HSEsol gives Ga₂IrV₃Zr₂ in Imm2 (remark: doubtful: it includes the strain energy of another functional's geometry) a mixing energy relative to Zr₅IrGa₂ and V₅IrGa₂ in the I4/mmm structure of 50.97 meV per atom.